DD-r2SCAN + one-dimensional multiphonon theory with HSE06 coupling gives a Se atom occupying an O lattice site in baddeleyite-type HfO2 (oxygen site having 3 hafnium neighbours, mean distance 2.08 Å, excess of spin-up over spin-down worth 1 μB at charge +1 and 0 μB at charge 0) (remark: it has rearranged away from the named sites; one charge is never the lowest (negative U); the host also self-traps holes; from an extrapolated curve; such values missed their lab check badly, and real capture can be far faster) a direct nonradiative multiphonon hole capture cross section at T = 300 K, initial charge state 0 of 8e-22 cm².
HISS + one-dimensional multiphonon theory with HSE06 coupling predicts that a N self-interstitial in wurtzite GaN (M_tot = 2 μ_B at q = +1, M_tot = 1 μ_B at q = 0) (remark: depends on where the coupling is taken; such values missed their lab check badly, and real capture can be far faster) has a direct nonradiative multiphonon hole capture cross section at T = 300 K, initial charge state 0 of 5.1e-20 cm².